| formula | symmetry | theory | electron effective mass m* [m_e] |
|---|---|---|---|
| Ca2MnTe3 | Cmcm | r2SCAN+rVV10 | 0.59 |